compound & space group & case & functional & volume [Å³ per atom] \\
\hline
PtNiGeSi & #31 & under uniaxial strain of -3% in the [010] direction & PBEsol & 14.0 \\